Computed values

Formula & System & Theory & Remark & Energy of the final state relative to the neutral dangling bond alone and H2S in the gas [eV] \\
\hline
dangling bond on a Ga atom back-bonded to two As and one O, near the interface between Al2O3 and In0.5Ga0.5As(001) terminated by cations & 0.5 Å into the In0.5Ga0.5As from interface 2, the lower cation-terminated (001) face of In0.5Ga0.5As against Al2O3, total charge 0, reaction: Ga• + H2S → Ga-SH + H & r2SCAN & one path at one site in one model; the released atom ends up bonded, not free; the end is hardly a minimum; not checked against measurements & 0.69 \\